Formula & Symmetry & Functional & SC transition temperature (mu star = 0.10) [K] & SC transition temperature (mu star = 0.16) [K] \\
\hline
Heusler Ni2ZrIn & Fm-3m & r2SCAN & 3.8 & 1.8 \\